DFT results

compound  system  functional  remark  result
unsupported (001) nanosheet comprising 6 cationic layers of orthorhombic Pca21-ZrO2  polarization along c, 1×2 cell, OH⁻-capped positive face and H⁺-capped negative face with 2 of each per cell, 1 Y replacing Zr with 1 extra H on interstitial sites per 53 Å² cell, dopants in the outermost cation layer of the H⁺-capped face  LDA on r²SCAN+rVV10 geometries  not checked against measurements  solution energy (taking up bixbyite Y2O3 and H2O and giving off monoclinic ZrO2) -1.747 eV per Y
free-standing (001) slab of monoclinic (P21/c) Hf0.5Zr0.5O2 with 6 cation layers  Hf and Zr in alternate planes, 2×1 cell, bare, doped with 1 Y for Hf and 1 interstitial H per 53 Å² cell, dopants in the second cation layer at the face with the lower vacuum level before doping  one-shot HSE06 on r²SCAN+rVV10 orbitals and geometries  not checked against measurements; includes a move of the H to the surface  solution energy (taking up bixbyite Y2O3 and H2O and giving off monoclinic HfO2) -0.880 eV per Y